| Compound | Symmetry | Case | Functional | Remark | Result |
|---|---|---|---|---|---|
| decomposition of surface-bound Co(CH3CH(CH2)NC(CH3)NCH(CH3)CH3) to adsorbed Co and adsorbed CH3CH(CH2)NC(CH3)NCH(CH3)CH3 on cobalt (0001) | - | - | harmonic transition-state theory on r2SCAN+rVV10//rev-vdW-DF2 | the same calculation in rev-vdW-DF2 missed its lab check on barriers; its magnetic state may differ from rev-vdW-DF2's | log10 of the forward rate constant in s⁻¹ (200 °C) 2.5; log10 of the forward rate constant in s⁻¹ (300 °C) 4.2; log10 of the forward rate constant in s⁻¹ (400 °C) 5.4; log10 of the backward rate constant in s⁻¹ (300 °C, per site at unit coverages) 4.4 |
| Si | - | Cd in an interstitial position (Cd_i), charge +1, spin 1/2, about Td symmetry, nucleus: Si with 4 Si at 2.34 to 2.35 Å, 4.88 Å from the atom with the most spin, mean of 4 alike | DD-PBE0 on HSE06 geometries | this charge is never the stable one; probably depends on the cell's size | net spin on the atom (in its Voronoi cell) 0.040 electrons |
| one H substituting for O in amorphous In-Ga-Zn oxide (In:Ga:Zn = 1:3:2) | - | EF = E_CBM, μ referenced to ½O2 and ½H2 | DD-PBE0 | a learned potential made the glass; not checked against measurements | standard deviation over sites of the formation energy (charge +1) 0.48 eV |
| wurtzite AlN | P63mc | Si on Al's site next to interstitial N, in its lowest form at each charge | DD-r2SCAN | not checked against measurements | transition level above valence band (+1/0) 2.22 eV; pressure coefficient of the transition level's height above the valence band (+1/0) -2 meV/GPa; pressure coefficient of the transition level's depth below the conduction band (+1/0) 46 meV/GPa |